{"formula": "amorphous oxide with a metal composition of In:Ga:Zn = 2:1:3", "case": "Zn atom (bonded to 4 O; 3.43 Å from the defect) at an O vacancy (charge 0; the missing O was bonded to 2 In, 1 Ga and 1 Zn; nearest metals Ga at 1.7 Å, In at 2.1 Å, In at 2.4 Å, Zn at 2.7 Å and Zn at 2.9 Å)", "xc": "r²SCAN", "remark": "not checked against measurements; a learned potential made the glass; it may ionize in a larger cell; with the core hole its sign may differ", "ΔEB(Zn 1s, initial state) with respect to the pristine-film Zn average [eV]": 0.05, "ΔEB(Zn 1s, initial state) with respect to the same site in the defect-free cell [eV]": 0.03}
{"formula": "aqueous cleavage of the Si-N bond of Si(NHSiH3)3-NH2 (a cluster model of silicon nitride) by water (helped by NH4⁺)", "case": "microsolvated by 3 extra waters, 1 mol/L etchant, associative route", "xc": "LC-ωPBE-D3(BJ)/SMD//B3LYP-D4", "remark": "this method missed its lab check; the change with temperature is unreliable; the vibrations don't confirm a saddle; ωB97M-V's Si-N barriers are far below those from measured etch rates", "log₁₀(k_TST/s⁻¹) per bond (80 °C, [etchant] = 1 M)": 2.9}
{"formula": "amorphous oxide with a metal composition of In:Ga:Zn = 10:1:1", "case": "O atom (bonded to 3 In; 3.26 Å from the defect) at interstitial H (charge +1; as a hydroxyl; nearest metals Ga at 2.4 Å, In at 2.6 Å, In at 2.9 Å, In at 3.1 Å and In at 3.3 Å)", "xc": "r²SCAN", "remark": "such values missed their lab check; a learned potential made the glass; includes a lasting rearrangement of the glass", "oxygen-17 quadrupolar coupling C_Q [MHz]": 4.34, "electric field gradient asymmetry parameter": 0.70}
{"formula": "bare TiSi2(001) in the C54 phase", "case": "(1,3-cyclohexadiene)(p-cymene)ruthenium adsorbed, 1.57 nm² of surface per supercell", "xc": "r2SCAN+rVV10", "remark": "the adsorbed molecule has a nearly broken bond; the slab has a lower form", "shortest distance from the molecule's Ru to the surface's Si [angstrom]": 2.38, "shortest distance from the molecule's C to the surface's Ti [angstrom]": 2.36, "shortest distance from the molecule's H to the surface's Ti [angstrom]": 1.98, "percentage elongation of the most stretched Ru-C bond of the adsorbate [%]": 79, "net Bader charge on the adsorbed molecule [e]": -0.95}
{"formula": "C at the asymmetric 52.2° grain boundary (3 -4 0)/(2 -11 10) (Σ75) in fcc Ir", "case": "lowest arrangement found, 5.41 solute atoms per nm²", "xc": "r2SCAN + Landauer transport", "remark": "this method missed its lab check on pure metals' clean boundaries; the solute changed the boundary's structure", "ΔγGB (specific resistance change from the clean GB) [fΩ m²]": 0.122, "specific resistance [fΩ m²]": 0.708, "electron reflection coefficient R (mean), (3 -4 0) side incidence [%]": 59.2, "electron reflection coefficient R (mean), (2 -11 10) side incidence [%]": 58.6, "Landauer conductance per unit cross-sectional area [×10¹⁵ S/m²]": 0.8317}
{"formula": "gaseous carbon monoxide (CO)", "case": "O atom (bonded to C), free molecule", "xc": "r2SCAN on r2SCAN+rVV10 geometries", "ground-state partial charge on O from Bader analysis [e]": -1.15, "Bader charge on core-ionised O, counting the hole's positive charge [e]": -0.57}
{"formula": "amorphous oxide with a metal composition of In:Ga:Zn = 4:2:3", "case": "Zn atom (bonded to 4 O; 3.11 Å from the defect) at an O vacancy holding one H (charge -1; as H on metal; the missing O was bonded to 3 In; nearest metals In at 1.7 Å, In at 2.1 Å, In at 2.3 Å, Ga at 3.0 Å and Zn at 3.1 Å)", "xc": "r²SCAN", "remark": "such values missed their lab check; a learned potential made the glass; it may ionize in a larger cell; metals trap two of the electrons, and in HSE06 such forms are almost never as stable as charge +1", "C_Q(⁶⁷Zn) [MHz]": 25.1, "electric field gradient asymmetry parameter": 0.27}
{"formula": "free pair of neutral sodium and gold atoms", "case": "lowest-lying state found, central collision (b = 0), energy in the centre-of-mass frame", "xc": "scalar-relativistic ωB97M-V", "remark": "not checked against measurements", "apsis of the collision at 1000 eV [angstrom]": 0.544, "apsis of the collision at 3000 eV [angstrom]": 0.3737}
{"formula": "organosilicate glass (SiCOH) with two methyl groups to three Si (modelled as Si27C18O45H54)", "case": "reaction Si-O + H2S → Si-SH + H-O of one molecule with one Si-O bond, at one 1.63 Å bond picked as typical, with the attacked Si bonded to 3 O and 1 C, and the leaving O to 2 Si at an angle of 148° to the bond, before the molecule comes", "xc": "r2SCAN+rVV10", "remark": "the glass is a bond-switching model", "Bader charge on Si at the site of attack [e]": 3.17, "net Bader charge on the departing O [e]": -1.64}
{"formula": "Si(100)-(2×1):H with H–Si–Si–H dimers", "case": "O atom (in C11H21O2; bonded to C, and to Si of the surface; accepting an H bond from O) of reacted 2,2,6,6-tetramethyl-3,5-heptanedione (enol) (turned into C11H21O2 (with H from the slab, on Si)), surface concentration Γ = 0.42 nm⁻²", "xc": "PBEsol ΔSCF on r2SCAN+rVV10 geometries", "remark": "not checked against measurements; other products may be lower", "core-level O 1s binding-energy shift (relative to O bonded to C in gaseous Hthd) [eV]": -0.64}
{"formula": "wurtzite AlN with 33.3% Sc on the cation sublattice", "case": "(0001) growth plane, -2% biaxial strain, disorder represented by a single quasi-random Al32Sc16N48 supercell", "xc": "r2SCAN+rVV10", "volume per cation [Å³]": 22.63, "axial ratio": 1.600, "u_avg (wurtzite internal parameter)": 0.3844, "(σxx + σyy)/2 with z along the plane normal, tensile positive [GPa]": -6.4}
{"formula": "dissociation of adsorbed SiH2OC(CH3)(CHC(CH3)(O)) into adsorbed SiHOC(CH3)(CHC(CH3)(O)) and an adsorbed H atom on the Ni/Si-terminated (111) surface of NiSi", "xc": "rev-vdW-DF2", "remark": "the barrier may be too low, as DFT didn't follow the whole path", "d(Si–H) at the transition state for the bond being cleaved [angstrom]": 2.30, "ν_imag of the transition state (magnitude, slab frozen) [cm⁻¹]": 567, "net Bader charge of the adsorbate at the transition state [e]": -2.19, "ZPVE correction to the forward barrier height [eV]": -0.07}
{"formula": "gas-phase oxidative-addition pathway from Co(CO)3 + Si2H6 to Co(SiH3)2(CO)3", "xc": "transition-state theory with Eckart tunneling on PBE0-D3(BJ)//ωB97X-D3(BJ)", "remark": "the same calculation in ωB97M-V missed its lab check on rates; overstated, as the saddle lies below the reactants; may be far slower at low pressure", "base-10 logarithm of the limiting high-pressure rate constant k∞ in cm³ molecule⁻¹ s⁻¹ at 100 °C": -10.9, "base-10 logarithm of the limiting high-pressure rate constant k∞ in cm³ molecule⁻¹ s⁻¹ at 200 °C": -11.6, "base-10 logarithm of the limiting high-pressure rate constant k∞ in cm³ molecule⁻¹ s⁻¹ at 300 °C": -12.0, "base-10 logarithm of the limiting high-pressure rate constant k∞ in cm³ molecule⁻¹ s⁻¹ at 400 °C": -12.3}
{"formula": "H-terminated GaN(0001)", "case": "reaction H* + H* → H2(g) (recombinative desorption) at two neighbouring top atoms (Al-H and Ga-H), H coverage of 3/4 monolayer, surface supercell of 1.05 nm²", "xc": "r2SCAN+rVV10", "transition-state interatomic distance of the H–H bond made in the reaction [angstrom]": 0.80, "R(Al-H) in the transition-state geometry, bond broken [angstrom]": 1.96, "R(Ga-H) in the transition-state geometry, bond broken [angstrom]": 2.48, "lower bound on the imaginary mode frequency at the first-order saddle point [cm⁻¹]": 161}
{"formula": "amorphous oxide with a metal composition of In:Ga:Zn = 5:1:3", "case": "Zn atom (bonded to 4 O at 1.92 to 2.13 Å), quenched sample no. 2, free of defects", "xc": "HSE06 on r2SCAN geometries", "remark": "such values missed their lab check; a learned potential made the glass", "C_Q(⁶⁷Zn) [MHz]": 22.4}
{"formula": "gaseous (allyl)(cyclopentadienyl)palladium (PdCp(allyl))", "case": "C atom (bonded to H, 2 C and Pd; C-C 1.40 to 1.44 Å, C-Pd 2.41 Å; one of 5 alike), free molecule", "xc": "r2SCAN+rVV10", "length of the C–H bond [angstrom]": 1.08}
{"formula": "o-Hf0.5Zr0.5O2 (Pca2₁, polar)", "case": "(001) film, 0% biaxial strain, Hf16Zr16O64 SQS cell, homogeneous polarization switching with polar and spacer layers interchanged", "xc": "LDA", "remark": "not checked against measurements", "barrier height for polarization switching [meV per formula unit]": 60.5, "switched charge density along c divided by two (Ps) [μC/cm2]": 56.6}
{"formula": "lead-doped HfO2, monoclinic P21/c polymorph, 6.25% cation-site substitution, 3.12% of O sites vacant as compensation", "case": "σ = 0, single SQS configuration, Hf30Pb2O62", "xc": "r2SCAN+rVV10", "remark": "not checked against measurements", "mean high-frequency relative permittivity": 4.73}
{"formula": "ordered In0.75Al0.25As", "sg": "P-43m, #215", "case": "nickel incorporated on the aluminum sublattice, ordered phase of the alloy", "xc": "r2SCAN+rVV10", "Bader charge on Ni for defect charge state q = 0 [e]": 0.38, "Bader charge on Ni for defect charge state q = -1 [e]": 0.39}
{"formula": "boron nitride", "sg": "P-6m2, #187", "xc": "rev-vdW-DF2", "remark": "not checked against measurements", "ΔGf at T = 200 °C, p(N2) = 1 bar (harmonic, reference states: α-B, N2 gas) [eV atom⁻¹]": -1.080, "ΔGf at T = 300 °C, p(N2) = 1 bar (harmonic, reference states: α-B, N2 gas) [eV atom⁻¹]": -1.034, "ΔGf at T = 400 °C, p(N2) = 1 bar (harmonic, reference states: α-B, N2 gas) [eV atom⁻¹]": -0.989}
{"formula": "Ge-substituted Pca2₁ ZrO2, 6.25% of cation sites", "case": "one Zr30Ge2O64 quasi-random supercell as a single-domain (001) film, equibiaxial strain of -1%, Voigt axes set with 1 on the long axis and 3 on the polarization vector counted from the fluorite structure", "xc": "r²SCAN", "remark": "not checked against measurements", "C11 [GPa]": 331, "C22 [GPa]": 381, "C33 [GPa]": 397, "C23 [GPa]": 138, "C13 [GPa]": 101, "C12 [GPa]": 137}
{"formula": "clean Cu(111)", "case": "Si atom (in ClH2Si; bonded to 2 H and Cl, and to 3 Cu of the surface) of reacted SiH3Cl (split into ClH2Si (on Cu) and H (on Cu)), surface concentration Γ = 1.14 nm⁻²", "xc": "r2SCAN ΔSCF on r2SCAN+rVV10 geometries", "remark": "its lab check passed, but had no case like this; other products may be lower", "Si 2p3/2 core-level binding energy (CLBE, Fermi-level reference, aligned to one measured peak) [eV]": 100.27}
{"formula": "Lu2Ir3Si5", "sg": "Ibam, #72", "case": "r2SCAN-relaxed structure, c < a < b", "xc": "HSE", "ballistic conductance per unit area across the (001) plane [×10¹⁵ S/m²]": 0.287, "ballistic conductance per unit area across the (100) plane [×10¹⁵ S/m²]": 0.225, "ballistic conductance per unit area across the (010) plane [×10¹⁵ S/m²]": 0.251, "ballistic conductance per unit area across the (110) plane [×10¹⁵ S/m²]": 0.249, "ballistic conductance per unit area across the (101) plane [×10¹⁵ S/m²]": 0.279, "ballistic conductance per unit area across the (011) plane [×10¹⁵ S/m²]": 0.277}
{"formula": "gaseous W(N2)", "case": "name: (dinitrogen)tungsten", "xc": "CCSD(T)//ωB97X-D3(BJ)", "remark": "not checked against measurements; includes a large, rough spin-orbit shift; a ground state's spin is unsure", "vertical ionization potential [eV]": 7.04, "adiabatic ionisation energy [eV]": 7.02, "VEA [eV]": 0.59}